* RhCo2Ni [Pmm2]: PBEsol+SOC total magnetic moment per atom 1.18 μB/atom
* Am2O2BrCl [P4mm]: mBEEF total magnetic moment per atom 2.00 μB/atom
* Cs2FeBrF6 [I4/mmm], +1.2% uniaxial strain along [110]: hybrid DFT (HSE06) total magnetic moment per atom 0.50 μB/atom
* GaUZn [P6_3/mmc]: TM total magnetic moment per atom 0.86 μB/atom